Simulation summary

crystal, symmetry, case, functional, Seebeck coefficient with 10²⁰ electrons per cm³ at 300 K from the bands alone [μV/K], Seebeck coefficient with 10²⁰ holes per cm³ at 300 K from the bands alone [μV/K]
half-Heusler TiPtGe, "F-43m, cubic", "temperature: 300, doping: 20", a constant relaxation time in r2SCAN with spin-orbit coupling, -161, 198